{"compound": "tetragonal V2MnO4", "space_group": "I41/amd", "system": "Pb substituting for vanadium, substituted fraction x = 1/8", "method": "DFT-PBEsol", "remark": "not the ground state; doubtful: the cell isn't fully relaxed", "density of states N(E) averaged over approximately EF ± 0.4 eV [states/eV per atom]": 0.668, "degree of spin polarisation around EF [%]": 60.71, "net spin magnetisation per cell [Bohr magnetons]": 32.31, "maximum spin magnetic moment on a single atom [Bohr magnetons]": 3.979}
{"compound": "Al3Cu8Ru", "space_group": "P3m1", "system": "neutral Al vacancy (next to 5 Cu and 3 Ru), 48 atoms/cell", "method": "DFT-r2SCAN", "density of states N(E) averaged over approximately EF ± 0.4 eV [states/eV per atom]": 0.378}
{"compound": "Sn2Mo", "space_group": "I4/mcm", "system": "neutral Mo vacancy, 24 atoms/cell", "method": "HSE12", "density of states N(E) averaged over approximately EF ± 0.4 eV [states/eV per atom]": 0.396}
{"compound": "D022 VAl3", "space_group": "I4/mmm", "system": "Ag substituting for Al (site 1 of 2), 1 in 27", "method": "DFT-r2SCAN", "density of states N(E) averaged over approximately EF ± 0.4 eV [states/eV per atom]": 0.367}
{"compound": "Ti7AgC8", "space_group": "Fmmm", "system": "close pair", "method": "HSEsol", "density of states N(E) averaged over approximately EF ± 0.4 eV [states/eV per atom]": 0.205}
{"compound": "L10 NiFe", "space_group": "P4/mmm", "method": "DFT-PBEsol", "density of states N(E) averaged over approximately EF ± 0.4 eV [states/eV per atom]": 0.833, "degree of spin polarisation around EF [%]": -20.90, "maximum spin magnetic moment on a single atom [Bohr magnetons]": 2.566, "experimental value": "Fe0.5Ni0.5 (alloy, Fm-3m): ordered moment 2.54 μB (single crystal, for Fe, 300 K, disordered, neutron scattering)"}
{"compound": "AuPd2Ca3", "space_group": "Cmmm", "system": "neutral C in an interstitial position, 24 atoms/cell", "method": "DFT (LDA)", "density of states N(E) averaged over approximately EF ± 0.4 eV [states/eV per atom]": 0.426}
{"compound": "Cu2Bi5O12", "space_group": "C2/m", "system": "neutral O vacancy (next to 2 Bi and 2 Cu), 38-atom cell", "method": "DFT (LDA)", "density of states N(E) averaged over approximately EF ± 0.4 eV [states/eV per atom]": 0.474, "net spin magnetisation per cell [Bohr magnetons]": 0.000, "maximum spin magnetic moment on a single atom [Bohr magnetons]": 0.000}
{"compound": "Sn2VMnSe8", "space_group": "P-1", "method": "LDA+SOC", "remark": "not the ground state", "density of states N(E) averaged over approximately EF ± 0.4 eV [states/eV per atom]": 0.602, "maximum spin magnetic moment on a single atom [Bohr magnetons]": 2.868, "maximum absolute site-resolved orbital moment m_orb [Bohr magnetons]": 0.041}
{"compound": "GaTi4C3 MAX phase", "method": "AM05", "density of states N(E) averaged over approximately EF ± 0.4 eV [states/eV per atom]": 0.265}
{"compound": "Ag6SrBa2", "space_group": "P-31m", "system": "neutral C in an interstitial position, 27 atoms/cell", "method": "DFT-HSE06", "density of states N(E) averaged over approximately EF ± 0.4 eV [states/eV per atom]": 0.354}
{"compound": "Au4Sc", "space_group": "C2/m", "system": "neutral Sc vacancy, 30 atoms/cell", "method": "r²SCAN+rVV10", "remark": "doubtful: the average over energy may be far from the value at the Fermi level itself, and can even change the other way", "density of states N(E) averaged over approximately EF ± 0.4 eV [states/eV per atom]": 0.325}
{"compound": "Ti3Pt2Zn", "space_group": "Pmma", "method": "DFT (LDA)", "density of states N(E) averaged over approximately EF ± 0.4 eV [states/eV per atom]": 0.968}
{"compound": "InMg3O", "space_group": "Pm-3m", "method": "DFT-r2SCAN", "density of states N(E) averaged over approximately EF ± 0.4 eV [states/eV per atom]": 0.285, "G_Hill [GPa]": 37.29, "Hill-averaged Young's modulus [GPa]": 95.74, "elastic modulus C11 [GPa]": 95.87, "elastic modulus C12 [GPa]": 62.76, "elastic modulus C44 [GPa]": 63.63}
{"compound": "Nb2CoSi2", "space_group": "Immm", "method": "mBEEF", "density of states N(E) averaged over approximately EF ± 0.4 eV [states/eV per atom]": 0.577}
{"compound": "Ir7Al", "space_group": "Fm-3m", "method": "WC", "density of states N(E) averaged over approximately EF ± 0.4 eV [states/eV per atom]": 0.813}
{"compound": "Nb3ZrC4", "space_group": "R-3m", "system": "neutral Zr vacancy, 32 atoms/cell", "method": "BEEF-vdW", "density of states N(E) averaged over approximately EF ± 0.4 eV [states/eV per atom]": 0.344}
{"compound": "InZr6C", "space_group": "R-3", "system": "B substituting for C, substituted fraction x = 1/4", "method": "vdW-DF2", "remark": "doubtful: the average over energy may be far from the value at the Fermi level itself, and can even change the other way", "density of states N(E) averaged over approximately EF ± 0.4 eV [states/eV per atom]": 1.027}
{"compound": "rock-salt InP", "space_group": "Fm-3m", "system": "Ag substituting for In, 1 in 16", "method": "DFT-r2SCAN", "density of states N(E) averaged over approximately EF ± 0.4 eV [states/eV per atom]": 0.423}
{"compound": "Ti10ZnSb5", "space_group": "C2", "system": "neutral Ti-on-Sb antisite (next to 10 Ti), 32-atom cell", "method": "r²SCAN+SOC", "remark": "doubtful: the average over energy may be far from the value at the Fermi level itself, and can even change the other way", "density of states N(E) averaged over approximately EF ± 0.4 eV [states/eV per atom]": 0.870}
{"compound": "W3TaN4", "space_group": "P-6m2", "system": "S substituting for N (next to 3 Ta and 3 W), substituted fraction x = 1/16", "method": "HSEsol", "density of states N(E) averaged over approximately EF ± 0.4 eV [states/eV per atom]": 0.331}
{"compound": "CsCl-type iron monosilicide", "system": "Co substituting for Fe, substituted fraction x = 1/16", "method": "DFT-PBEsol", "density of states N(E) averaged over approximately EF ± 0.4 eV [states/eV per atom]": 0.490, "degree of spin polarisation around EF [%]": 13.39, "net spin magnetisation per cell [Bohr magnetons]": 1.242, "maximum spin magnetic moment on a single atom [Bohr magnetons]": 0.430}
{"compound": "beta′-Mg9Si5", "method": "r²SCAN+rVV10", "density of states N(E) averaged over approximately EF ± 0.4 eV [states/eV per atom]": 0.069}
{"compound": "RuCr3V2Mn2", "space_group": "Pmmm", "method": "AM05", "remark": "doubtful", "density of states N(E) averaged over approximately EF ± 0.4 eV [states/eV per atom]": 0.959, "degree of spin polarisation around EF [%]": 27.66, "maximum spin magnetic moment on a single atom [Bohr magnetons]": 2.219}
{"compound": "Al4CuNi2", "space_group": "R3m", "method": "DFT (LDA)", "density of states N(E) averaged over approximately EF ± 0.4 eV [states/eV per atom]": 0.480}
{"compound": "Sn5TeSe5", "space_group": "P-1", "system": "neutral Sn vacancy (site 1 of 3), 33 atoms/cell", "method": "r²SCAN+SOC", "density of states N(E) averaged over approximately EF ± 0.4 eV [states/eV per atom]": 0.411}
{"compound": "SnTa2HfSe8", "space_group": "P2/m", "system": "neutral Ta antisite on the Se site (next to 1 Sn and 2 Ta), 36 atoms/cell", "method": "optB88-vdW", "density of states N(E) averaged over approximately EF ± 0.4 eV [states/eV per atom]": 0.306}
{"compound": "La2Au", "space_group": "Pnma", "method": "HSE03", "density of states N(E) averaged over approximately EF ± 0.4 eV [states/eV per atom]": 0.804}
{"compound": "BaNi2Ga2", "space_group": "Cmcm", "system": "neutral Ba vacancy, 30-atom cell", "method": "DFT-PBEsol", "density of states N(E) averaged over approximately EF ± 0.4 eV [states/eV per atom]": 0.633}
{"compound": "SnAu6Pd", "space_group": "P-6m2", "system": "Al substituting for Sn, substituted fraction x = 1/6", "method": "DFT-r2SCAN", "density of states N(E) averaged over approximately EF ± 0.4 eV [states/eV per atom]": 0.317}
{"compound": "Au4LaSb", "space_group": "F-43m", "method": "DFT-HSE06", "remark": "doubtful", "density of states N(E) averaged over approximately EF ± 0.4 eV [states/eV per atom]": 0.245}
{"compound": "AuCa2Sr", "space_group": "P4/mmm", "method": "AM05", "density of states N(E) averaged over approximately EF ± 0.4 eV [states/eV per atom]": 0.827}